First-principles data

SCAN run on SrB₆ (Pm3̄m), (110) face, 8.9-Å-thick slab (remark: doubtful: it includes the strain energy of another functional's geometry) finished: surface formation energy = 3.09 J/m2
RPBE run on AlCu (R3̄m), (112̄0) face, 8.3-Å-thick slab (remark: doubtful: it includes the strain energy of another functional's geometry) finished: surface formation energy = 0.99 J/m2
WC run on PtCu₃ (Pm3̄m), (111) face, 4.3-Å-thick slab (remark: doubtful: it includes the strain energy of another functional's geometry) finished: surface formation energy = 1.88 J/m2
PET-MAD-S 1.6 (machine-learned potential) run on ordered In₀.₂Ga₀.₈P (Cm), (010) face, 7.8-Å-thick slab finished: surface formation energy = 0.82 J/m2